Task: estimate the PBE+rVV10L result for ZrSSe [P3m1] (remark: doubtful: it includes the strain energy of another functional's geometry).
Answer: formation energy -1.48 eV per atom

Q: What does PBE+D3(BJ) give for VPtSe2Te2 [P2/m]?
A: The formation energy is -0.34 eV per atom.

Task: estimate the DFT-LDA result for LiPS2 [P-3m1] (remark: doubtful: it includes the strain energy of another functional's geometry).
Answer: formation energy -0.69 eV per atom

Q: What does r²SCAN give for a 2D sheet of VWSSe3 (remark: doubtful: it includes the strain energy of another functional's geometry)?
A: The formation energy is -0.71 eV per atom.

Task: estimate the GGA-PBE result for ordered CdW0.5Mo0.5O4 [P2, No. 3].
Answer: formation energy -1.82 eV per atom

Q: What does GGA-PBEsol give for TiScO3 [R-3c, No. 167] (remark: doubtful)?
A: The formation energy is -3.14 eV per atom.

Task: estimate the GGA-PBEsol result for ZnCdO2 [P4/mmm].
Answer: formation energy -1.10 eV per atom

Task: estimate the GGA-PBEsol result for AlInZn [P4mm, No. 99].
Answer: formation energy 0.14 eV per atom

Task: estimate the DFT-LDA result for ScSbSe3 [R3m, No. 160].
Answer: formation energy -0.98 eV per atom

Task: estimate the r²SCAN result for Bi2SnP2I2 [R3m, No. 160] (remark: doubtful: it includes the strain energy of another functional's geometry).
Answer: formation energy 0.03 eV per atom

Task: estimate the PBEsol+D3(BJ) result for CdZnAsCl [R3m].
Answer: formation energy -0.20 eV per atom

Task: estimate the r²SCAN result for Hg3Se2Te [P3m1, No. 156].
Answer: formation energy -0.22 eV per atom

Q: What does PBEsol+D3(BJ) give for Hg3Mg3BeTe7 [R3m, No. 160]?
A: The formation energy is -0.31 eV per atom.

Q: What does GGA-PBE give for aluminum nitride [P6_3/mmc, No. 194] (initial structure: NiAs type)?
A: The formation energy is -1.08 eV per atom.
Experiment gives AlN (P63mc) a formation enthalpy of -318 kJ/mol (298.15 K).

Q: What does GGA-PBEsol give for BiGaPt2 [Pmmn, No. 59]?
A: The formation energy is -0.42 eV per atom.

Q: What does r²SCAN give for ordered Sn0.1Si0.4Ge0.5 [Cm, No. 8]?
A: The formation energy is 0.04 eV per atom.